## TiN (100), bare, reaction [C4H9S]* + InMe3 → Me* + [C4H9S]InMe2 (InMe3 = trimethylindium) at a full inhibitor layer of butanethiol (bound by BuSH → C4H9S* + ½ H2; 5.6 per nm²), 1.78 nm² cell, gas at 10 Pa
transition-state theory on optB88-vdW//r2SCAN+rVV10 results
remark: not checked against measurements; from a constrained structure, not a true saddle; in the adsorbed product the ligand only bridges to the surface; other bonds change too; the constraint may raise the top; the reference layer relaxed to a lower form; with estimated vibrations
log10 of the reverse rate constant in s⁻¹ (250 °C): 7.9

## bare Ru(0001) surface, reaction Hf(NMe2)4 → Hf(NMe2)3* + NMe2* (Hf(NMe2)4 = tetrakis(dimethylamido)hafnium) at a full inhibitor layer of 1-hexene (bound by BuCHCH2 → C6H11* + ½ H2; 4.4 per nm²), 1.57 nm² cell, gas at 10 Pa
transition-state theory on rev-vdW-DF2//r2SCAN+rVV10 results
remark: not checked against measurements; from a constrained structure, not a true saddle; the final products' energy is unknown; with estimated vibrations
log10 of the net rate per site in s⁻¹, ignoring competing reactions (150 °C): -55.5
log10 of the net rate per site in s⁻¹, ignoring competing reactions (250 °C): -46.1
log10 of the net rate per site in s⁻¹, ignoring competing reactions (350 °C): -39.8

## amorphous HfO2 with 6.7 F per nm², reaction MoO2Cl2 → MoO2Cl* + Cl* at a full inhibitor layer of butanethiol (bound by BuSH + F* → C4H9S* + HF; 4.2 per nm²), 1.19 nm² cell
optB88-vdW//r2SCAN+rVV10 results
remark: not checked against measurements; from a constrained structure, not a true saddle; one patch of a glass that a learned potential made; the slab has a lower form
transition-state energy (relative to the separated reactants): 0.34 eV
activation barrier (from the adsorbed state): 1.33 eV
shift of the transition-state energy by the inhibitor (inhibited less uninhibited surface, each at its best site): 1.11 eV

## β-Si3N4(0001) with 6.0 OH and 6.0 NH per nm², carrying the product of Mo(cht)(CO)3 → Mo(cht)(CO)2* + CO, reaction Mo(cht)(CO)2* + H2 → MoH(CO)2(cht·H)*, 1.50 nm² cell, gas at 10 Pa
transition-state theory on ωB97M-V//r2SCAN+rVV10 results
remark: not checked against measurements; an approximate top, which may be no true saddle; the precursor's own reaction is doubtful; the product can fall back, so it assumes a further step that takes 1 s; the slab has a lower form; with estimated vibrations
log10 of the net rate per site in s⁻¹, ignoring competing reactions (150 °C): -21.8
log10 of the net rate per site in s⁻¹, ignoring competing reactions (250 °C): -19.8
log10 of the net rate per site in s⁻¹, ignoring competing reactions (350 °C): -18.4
log10 of the net rate per site in s⁻¹, ignoring competing reactions (450 °C): -17.5

## Si(100)-(2×1), with one H on each dimer atom, carrying the product of Si-H* + Ru(C6H6)(chd) → Si-Ru(C6H6)(chd·H)*, reaction Ru(C6H6)(chd·H)* + H2 → RuH(C6H6)* + chd·H2, 1.18 nm² cell, gas at 10 Pa
transition-state theory on rev-vdW-DF2//r2SCAN+rVV10 results
remark: not checked against measurements; a higher saddle may lie on the way; a lower path may exist; the saddle covers only part of the step
log10 of the rate constant of the reaction from the adsorbed state in s⁻¹ (250 °C): 2.1

## bare W(110) surface, reaction HfCp2Cl2 → C10H9Cl2Hf* + H* (by C-H scission; HfCp2Cl2 = dichlorobis(cyclopentadienyl)hafnium) at a full inhibitor layer of butanethiol (bound by BuSH → C4H9S* + ½ H2; 6.1 per nm²), 1.48 nm² cell, gas at 10 Pa
transition-state theory on rev-vdW-DF2//r2SCAN+rVV10 results
remark: not checked against measurements; from a constrained structure, not a true saddle; the inhibitors move aside, over an unknown barrier; with estimated vibrations
log10 of the rate constant of the reaction from the adsorbed state in s⁻¹ (250 °C): -56.2

## bare Cu(111), reaction Ru(EtCp)(dmpd) → Ru(dmpd)* + EtCp* (Ru(EtCp)(dmpd) = (2,4-dimethylpentadienyl)(ethylcyclopentadienyl)ruthenium) at a full inhibitor layer of 3-hexyne (bound by hexyne → C6H9* + ½ H2; 2.7 per nm²), 1.48 nm² cell, gas at 10 Pa
transition-state theory on optB88-vdW//r2SCAN+rVV10 results
remark: not checked against measurements; a surface atom is drawn up, over an unknown barrier; from a constrained structure, not a true saddle; with estimated vibrations
log10 of the rate constant of the reaction from the adsorbed state in s⁻¹ (250 °C): -15.7

## non-crystalline SiO2 with 4.1 surface OH groups per square nanometer, reaction O-H* + TiBr4 → O-TiBr3* + HBr at a full inhibitor layer of (dimethylamino)trimethylsilane (bound by SiMe3(NMe2) + H* → SiC3H9* + C2H7N; 2.8 per nm²), 1.45 nm² cell
r2SCAN+rVV10 results
remark: not checked against measurements; one patch of a glass that a learned potential made; the slab has a lower form
transition-state energy (relative to the separated reactants): 1.64 eV
activation barrier (from the adsorbed state): 2.11 eV
shift of the transition-state energy by the inhibitor (inhibited less uninhibited surface, each at its best site): 1.88 eV
reaction energy (from the separated reactants to the adsorbed products): 0.63 eV
reaction energy (from the separated reactants to the separated products): 0.93 eV